Simulation summary

Zr(SeO4)2 (space group Pnma) by r2SCAN => electron mass (along b) 0.64 m_e, electron mass (along a) 0.68 m_e, electron mass (along c) 1.8 m_e
Ga₂Zn₄La₃ (space group C2/m) by r2SCAN => mean Bader basin volume (La) 23.9 Å³, mean Bader basin volume (Zn) 21.7 Å³, mean Bader basin volume (Ga) 25.5 Å³
HgK₂Se (space group Fm-3m) by r2SCAN+rVV10 => mean Bader basin volume (K) 20.5 Å³, mean Bader basin volume (Hg) 36.7 Å³, mean Bader basin volume (Se) 43.3 Å³
CrW₄Nb₃ (space group P4/mmm) by r2SCAN => states at the Fermi level per eV per atom of its element (Nb 4d) 0.35, states at the Fermi level per eV per atom of its element (W 5d) 0.39, states at the Fermi level per eV per atom of its element (Cr 3d) 0.40
AuSr₂Ge₂ (space group C2/m) by r2SCAN => nearest neighbours (Ge–Ge) 2.44 Å, nearest neighbours (Au–Ge) 2.62 Å, nearest neighbours (Sr–Ge) 3.22 Å
TlNb(AsO4)2 (space group P-3m1) by r2SCAN => electrons per atom (filled shells, As 4s) 0.5, band centre from the valence band top (filled shells, As 4s) -8.85 eV, electrons per atom (filled shells, As 4p) 1.2, band centre from the valence band top (filled shells, As 4p) -4.92 eV, electrons per atom (filled shells, O 2p) 4.9, band centre from the valence band top (filled shells, O 2p) -2.65 eV
Rb3PaSe4 (space group Cmmm) by r2SCAN+rVV10 => electron effective mass 7.90 m_e
Na₂NiZrP₄O₁₄ (space group P1) by HSE06 => calculated least direct gap 5.61 eV